We ran r2SCAN on langasite-type Al3NbO14Si2Sr3 and found that its shear modulus is 56 GPa and its elastic modulus (E) is 143 GPa.
When Ti4Re3Ni in P4/mmm is calculated with r2SCAN, the shear modulus is 78 GPa and the elastic modulus (E) is 209 GPa.
We ran r2SCAN on forsterite (dimagnesium silicate) in Pnma and found that its shear modulus is 84 GPa and its elastic modulus (E) is 208 GPa. In the lab, Mg2SiO4 (Pnma) shows a shear modulus of 81.1 GPa (forsterite (olivine), single crystal, 298 K, isotropic average) and a Young's modulus of 201 GPa (orthorhombic, polycrystal, 293 K, isotropic average from single-crystal data).
We ran r2SCAN on Sc6Ni2Al in Immm and found that its shear modulus is 36 GPa and its elastic modulus (E) is 94 GPa.
We ran r2SCAN on HfN2Ta in Pbcm and found that its shear modulus is 185 GPa and its elastic modulus (E) is 463 GPa.
We ran r2SCAN on CaNi4O8 in R-3m and found that its shear modulus is 58 GPa and its elastic modulus (E) is 147 GPa.
When LaGaSe2 in R-3m is calculated with r2SCAN, the shear modulus is 20 GPa and the elastic modulus (E) is 52 GPa.
We ran r2SCAN on S4SiTh5 in Immm and found that its shear modulus is 43 GPa and its elastic modulus (E) is 115 GPa.
When La2NiTiO6 in P21/c is calculated with r2SCAN+U, the shear modulus is 82 GPa and the elastic modulus (E) is 211 GPa.
We ran r2SCAN on chalcopyrite copper gallium disulfide in I-42d and found that its shear modulus is 39 GPa and its elastic modulus (E) is 103 GPa.
We ran r2SCAN+U on rhombohedral BFO and found that its shear modulus is 45 GPa and its elastic modulus (E) is 118 GPa.
We ran r2SCAN on yttrium oxyorthogermanate in C2/c and found that its shear modulus is 53 GPa and its elastic modulus (E) is 131 GPa.